DFT results

Within GGA-PBEsol, YCoAgB2 in I-4m2 is found to have a crystallographic density D_x of 7.474 g/cm^3, a nearest-neighbor distance averaged over all atoms of 2.177 angstrom, a unit-cell edge length a of 3.685 angstrom, a cell parameter along the c axis of 9.075 angstrom and an average Y-site bond length (16 nearest neighbors) of 2.837 angstrom. NbCr3C4 in C2/m (opposite spins on successive (010) layers) was studied in GGA-PBE, where its crystallographic density D_x equals 6.601 g/cm^3 and its nearest-neighbor distance averaged over all atoms equals 2.010 angstrom. Within GGA-PBEsol, ordered GeS0.125Te0.875 in Pmmm is found to have a crystallographic density D_x of 6.272 g/cm^3, a nearest-neighbor distance averaged over all atoms of 2.871 angstrom, a unit-cell edge length a of 4.136 angstrom, a cell parameter along the b axis of 8.262 angstrom, a cell parameter along the c axis of 11.67 angstrom and an average Ge-site bond length (6 nearest neighbors) of 2.922 angstrom. MgZnSi2O6 in Cm was studied in GGA-PBEsol, where its crystallographic density D_x equals 3.940 g/cm^3, its nearest-neighbor distance averaged over all atoms equals 1.706 angstrom, its unit-cell edge length a equals 12.73 angstrom, its cell parameter along the b axis equals 2.898 angstrom, its cell parameter along the c axis equals 5.608 angstrom and its conventional unit-cell parameter β equals 100.0 °. As measured, AlP (cubic, F-43m) has a density of 2.4 g/cm³ (300 K). aluminium phosphide in P-6m2 was studied in r²SCAN, where its crystallographic density D_x equals 2.894 g/cm^3, its nearest-neighbor distance averaged over all atoms equals 2.553 angstrom, its unit-cell edge length a equals 3.562 angstrom, its cell parameter along the c axis equals 3.027 angstrom and its minimum distance from Al to any other atom equals 2.553 angstrom. Y2VAs2O2 in P-6m2 (at 2.5 GPa) was studied in GGA-PBE, where its crystallographic density D_x equals 5.598 g/cm^3, its nearest-neighbor distance averaged over all atoms equals 2.188 angstrom and its average distance from the As site to its first coordination shell equals 2.706 angstrom. Y2PTe2Se in P-3m1 was studied in GGA-PBE, where its crystallographic density D_x equals 5.805 g/cm^3, its nearest-neighbor distance averaged over all atoms equals 2.877 angstrom, its unit-cell edge length a equals 3.996 angstrom, its cell parameter along the c axis equals 11.23 angstrom and its average Se-site bond length (6 nearest neighbors) equals 2.837 angstrom. ScBAs2 in Cm was studied in GGA-PBE, where its crystallographic density D_x equals 4.868 g/cm^3, its nearest-neighbor distance averaged over all atoms equals 2.241 angstrom, its unit-cell edge length a equals 15.41 angstrom, its cell parameter along the b axis equals 3.456 angstrom, its cell parameter along the c axis equals 8.255 angstrom and its conventional unit-cell parameter β equals 106.8 °. NaBiSSe in R3m was studied in GGA-PBE, where its crystallographic density D_x equals 5.480 g/cm^3, its nearest-neighbor distance averaged over all atoms equals 2.913 angstrom, its unit-cell edge length a equals 4.148 angstrom, its cell parameter along the c axis equals 20.93 angstrom and its average Bi-site bond length (6 nearest neighbors) equals 2.915 angstrom. Y3ScIn4B4N12 in P3m1 was studied in GGA-PBEsol, where its crystallographic density D_x equals 5.470 g/cm^3, its nearest-neighbor distance averaged over all atoms equals 1.880 angstrom, its unit-cell edge length a equals 6.617 angstrom, its cell parameter along the c axis equals 7.864 angstrom and its average B-site bond length (6 nearest neighbors) equals 1.867 angstrom. HfZr2SnO8 in Pmm2 was studied in GGA-PBEsol, where its crystallographic density D_x equals 7.538 g/cm^3, its nearest-neighbor distance averaged over all atoms equals 2.055 angstrom, its unit-cell edge length a equals 3.572 angstrom, its cell parameter along the b axis equals 3.577 angstrom, its cell parameter along the c axis equals 10.48 angstrom and its average Sn-site bond length (4 nearest neighbors) equals 2.060 angstrom. Within GGA-PBE, SrCu2Al2O6 in I4/mcm is found to have a crystallographic density D_x of 3.792 g/cm^3, a nearest-neighbor distance averaged over all atoms of 1.852 angstrom, a unit-cell edge length a of 9.807 angstrom, a cell parameter along the c axis of 6.641 angstrom and an average Al-site bond length (3 nearest neighbors) of 1.728 angstrom. Within GGA-PBE, AuOH in Fddd is found to have a crystallographic density D_x of 10.22 g/cm^3, a nearest-neighbor distance averaged over all atoms of 1.884 angstrom, a unit-cell edge length a of 6.986 angstrom, a cell parameter along the b axis of 8.250 angstrom, a cell parameter along the c axis of 9.655 angstrom and an average Au-site bond length (6 nearest neighbors) of 2.107 angstrom. Ni2Au3Al3 in P4mm was studied in GGA-PBEsol, where its crystallographic density D_x equals 11.38 g/cm^3, its nearest-neighbor distance averaged over all atoms equals 2.560 angstrom, its unit-cell edge length a equals 3.250 angstrom, its cell parameter along the c axis equals 10.90 angstrom and its average distance from the Au site to its first coordination shell equals 2.705 angstrom. PbHgS2 in P3m1 was studied in r²SCAN+rVV10, where its crystallographic density D_x equals 6.536 g/cm^3, its nearest-neighbor distance averaged over all atoms equals 2.622 angstrom, its unit-cell edge length a equals 4.187 angstrom, its cell parameter along the c axis equals 7.895 angstrom and its average Hg-site bond length (4 nearest neighbors) equals 2.564 angstrom. Within GGA-PBEsol, PbCuHfO4 in I4mm is found to have a crystallographic density D_x of 9.328 g/cm^3, a nearest-neighbor distance averaged over all atoms of 2.067 angstrom, a unit-cell edge length a of 3.711 angstrom, a cell parameter along the c axis of 13.27 angstrom and an average Pb-site bond length (8 nearest neighbors) of 2.826 angstrom. TaWCrC in P3m1 was studied in LDA, where its crystallographic density D_x equals 14.19 g/cm^3, its nearest-neighbor distance averaged over all atoms equals 2.251 angstrom, its unit-cell edge length a equals 2.972 angstrom and its cell parameter along the c axis equals 26.24 angstrom. ordered PtS0.5Se1.5 in P-3m1 (P-3m1 site ordering, fraction of unlike pairs = 12%) was studied in PBE+D3(BJ), where its crystallographic density D_x equals 9.555 g/cm^3, its nearest-neighbor distance averaged over all atoms equals 2.494 angstrom, its unit-cell edge length a equals 3.722 angstrom and its cell parameter along the c axis equals 19.10 angstrom. Within GGA-PBEsol, GeSi6C7 in R3m is found to have a crystallographic density D_x of 3.651 g/cm^3, a nearest-neighbor distance averaged over all atoms of 1.891 angstrom, a unit-cell edge length a of 3.102 angstrom, a cell parameter along the c axis of 53.26 angstrom and an average Ge-site bond length (4 nearest neighbors) of 1.941 angstrom. W3VS2Se6 in P3m1 was studied in PBE+D3(BJ), where its crystallographic density D_x equals 8.290 g/cm^3, its nearest-neighbor distance averaged over all atoms equals 2.479 angstrom, its unit-cell edge length a equals 3.246 angstrom, its cell parameter along the c axis equals 25.03 angstrom and its average V-site bond length (6 nearest neighbors) equals 2.471 angstrom. Within GGA-PBEsol, MgGeZnO3 in P3m1 is found to have a crystallographic density D_x of 4.448 g/cm^3, a nearest-neighbor distance averaged over all atoms of 1.999 angstrom, a unit-cell edge length a of 3.253 angstrom, a cell parameter along the c axis of 8.570 angstrom and an average Ge-site bond length (4 nearest neighbors) of 2.208 angstrom. LiBPbO4 in I-4 was studied in r²SCAN, where its crystallographic density D_x equals 5.884 g/cm^3, its nearest-neighbor distance averaged over all atoms equals 1.628 angstrom, its unit-cell edge length a equals 4.813 angstrom, its cell parameter along the c axis equals 7.040 angstrom and its average Pb-site bond length (4 nearest neighbors) equals 2.088 angstrom. Within GGA-PBEsol, Ge3Sn3N8 in R-3m is found to have a crystallographic density D_x of 7.008 g/cm^3, a nearest-neighbor distance averaged over all atoms of 1.979 angstrom, a unit-cell edge length a of 6.130 angstrom, a cell parameter along the c axis of 14.99 angstrom and an average Sn-site bond length (6 nearest neighbors) of 2.157 angstrom. In3Bi in Fm-3m was studied in GGA-PBEsol, where its crystallographic density D_x equals 8.351 g/cm^3, its nearest-neighbor distance averaged over all atoms equals 3.294 angstrom, its unit-cell edge length a equals 7.607 angstrom and its average In-site bond length (8 nearest neighbors) equals 3.294 angstrom.